DFT results

Compound  Theory  Remark  Result
CHCHC* dissociation into CHC* and CH* on Mo(110)  harmonic transition-state theory on r2SCAN+rVV10//rev-vdW-DF2  the same calculation in rev-vdW-DF2 missed its lab check on barriers  log10 of the forward rate constant in s⁻¹ at 200 °C 9.4; log10 of the forward rate constant in s⁻¹ at 300 °C 10.0; log10 of the forward rate constant in s⁻¹ at 400 °C 10.4; log10 of the reverse reaction rate per site in s⁻¹ at unit coverages and 300 °C 0.3
surface step C₂H₅* + O* → CH₃CH* + OH* on the (101̄5) face of ruthenium  harmonic transition-state theory on RPBE//rev-vdW-DF2  -  log10 k_fwd (s⁻¹ per site, unit coverages) at 200 °C -5.1; log10 k_fwd (s⁻¹ per site, unit coverages) at 300 °C -2.0; log10 k_fwd (s⁻¹ per site, unit coverages) at 400 °C 0.3; log10 of the reverse reaction rate per site in s⁻¹ at unit coverages and 300 °C -1.8